According to r2SCAN, YCo3P2 [Pmmn] has a volume of 12.9 Å^3/atom.